Calculated properties

We ran r²SCAN on an O atom (bonded to 4 In at 2.13 to 2.34 Å) in low-density amorphous structure of InGaZnO4 at 5.53 grams per cubic centimetre (quenched structure 8, no defects) (remark: such values missed their lab check; a learned potential made the glass) and found that its quadrupole coupling C_Q of ¹⁷O is 3.27 MHz and its field-gradient asymmetry η is 0.52.